Simulation summary

r²SCAN on HSE06 geometries predicts that N on O's site next to Na on Zn's site in wurtzite ZnO (P63mc) (charge -1, spin 1/2, about C3v symmetry, nucleus: Na with 3 O at 2.16 to 2.17 Å and 1 N at 2.30 Å, part of the defect, 2.3 Å from the atom with the most spin) has a ²³Na nuclear quadrupole coupling constant of 4.31 MHz and a net spin within the atom's Voronoi cell of 0.034 electrons.